zinc blende GaAs, gallium monovacancy, charge -2, spin 1/2, about C3v symmetry, nucleus: As with 3 Ga at 2.45 to 2.46 Å, with the most spin; HSE06 (remark: sensitive to the k-mesh; rough, as it's sensitive to the k-mesh); ⁷⁵As nuclear quadrupole coupling constant 100 MHz; electric field gradient asymmetry parameter 0.00